DFT results

With HSE06 hybrid DFT, we obtain for Lu4Te3S4 [C2/m] a calculated band gap of 2.03 eV.

Calculations on Cs2CaCd2S4 [C2/m] with HSE06 hybrid DFT yield a formation energy of -1.30 eV per atom.

With HSE06 hybrid DFT, we obtain for neutral hydrogen at an interstitial site in Y2ZnAl [P4/mmm] (32-atom simulation cell) a density of states within about 0.4 eV of the Fermi level of 0.429 states/eV per atom.

Calculations on WCrFeAl [F-43m] with PBEsol+SOC yield a net magnetic moment of 0.24 μB per atom.

Calculations on the (100) surface of MgCd2Se3 [C2/m] (11.8 Å film) with DFT-LDA (remark: doubtful: it includes the strain energy of another functional's geometry) yield a surface energy of 0.70 J/m².

Calculations on CaMg5Ga2 [Immm] with r2SCAN meta-GGA (remark: doubtful: the k-mesh, or the interpolation on it, may be too coarse) yield a lattice constant a of 4.363 Å, a lattice constant b of 8.223 Å and a lattice constant c of 10.26 Å.

With GAM, we obtain for the La2RhPtP2 (11-20) surface [P-6m2] (6.2 Å slab) a work function of 3.45 eV.

With AM05, we obtain for palladium on the nickel site (site 1 of 3) in Ni3Fe [P4/nmm] (dopant: Pd, 16.7%) a density of states within about 0.4 eV of the Fermi level of 1.350 states/eV per atom, a spin polarisation near the Fermi level of -49.37 %, a net spin moment of the cell of 8.478 μB and a largest spin moment on one atom of 2.522 μB.